Task: estimate the r²SCAN result for W dissolved in Al at 600 K.
Answer: volume change per solute atom -2.80 Å³

Q: What does r²SCAN give for Cr dissolved in Al at 600 K?
A: The volume change per solute atom is -3.42 Å³.